Calculated properties

Formula; Space group; System; Theory; Remark; Result; experiment
Zn2Pt3; R-3m; -; r²SCAN; -; near-Fermi-level density of states (DOS, window half-width ≈ 0.2 eV) 0.696 states/eV per atom; -
ScIn2Se4; Imma; -; SevenNet-l3i5 (machine-learned potential); -; formation enthalpy -0.9 eV per atom; -
Y7Ir2Te2; Imm2; +0.5% biaxial strain in the (010) plane; GGA-PBEsol; -; "near-Fermi-level density of states (DOS, window half-width ≈ 0.4 eV) 0.813 states/eV per atom; elastic strain energy 0.392 meV per atom; mean in-plane stress (negative in compression) 0.578 GPa"; -
GaSc2N3; Cmcm; Cmcm order with 44% unlike pairs; PET-MAD-S 1.6 (machine-learned potential); -; energy relative to the ordered Amm2 structure -18.00 meV per atom; -
TaPtS2Se2; Cm; -; r2SCAN+D3(BJ); -; "lattice parameter a 13.20 Å; lattice constant b 3.507 Å; cell length c 5.998 Å; ρ 7.989 g/cc; average nearest-neighbor distance 2.436 Å; β (conventional cell) 116.4 deg"; -
Cr3SnO8; P2; -; r²SCAN; -; mean distance between the chromium site and the 6 closest atoms 1.924 Å; -
HfTaMoS6; R3; -; HSE; -; magnetic moment per atom 0.3 μB/atom; -
Sc2SSe2; R3m; -; r2SCAN+D3(BJ); -; volume 23 Å³ per atom; -
TaZn3; P-6m2; -; GGA-PBEsol; -; "ρ 10.29 g/cc; average nearest-neighbor distance 2.702 Å; lattice parameter a 2.818 Å; cell length c 8.847 Å; mean distance between the zinc site and the 12 closest atoms 2.768 Å"; -
C12H8N2O4; P-1; -; mBEEF; doubtful: it includes the strain energy of another functional's geometry; formation enthalpy -0.4 eV per atom; -
bismuthinite (bismuth trisulfide); -; -; CAM-B3LYP; -; calculated VBM–CBM gap 4.5 eV; band gap 1.3 eV (direct)
ordered BaI1.5Br0.5; P-3m1; -; r²SCAN; -; formation enthalpy -2.2 eV per atom; -
KF5; I41/amd; -; HSE; -; average electron effective mass 0.47 mₑ; -
TaW2Se4Te2; P3m1; -; LDA; doubtful: it includes the strain energy of another functional's geometry; formation enthalpy -0.4 eV per atom; -
Ga2TeSe; P-6m2; -; r2SCAN+D3(BJ); -; formation enthalpy -0.5 eV per atom; -
AlB2-type PuB2; P6/mmm; +3% uniaxial strain along [0001], other dimensions held; GGA-PBEsol; not the ground state; "near-Fermi-level density of states (DOS, window half-width ≈ 0.2 eV) 1.839 states/eV per atom; Fermi-surface average of v_F 1.288 10⁵ m/s; spin polarisation in the vicinity of the Fermi level 72.35 %; largest on-site spin moment 3.759 μ_B; elastic strain energy 10.76 meV per atom; uniaxial stress (+ tensile, − compressive) 9.753 GPa"; -